Compound; Symmetry; Functional; Computed Eg (LAK) [eV]
BaFe2Se2S2; C2/m; LAK; 1.36
CsLi2P; Pmmn, orthorhombic; LAK; 1.40
Ra2BaAg3P3; P-62m, hexagonal; LAK; 0.59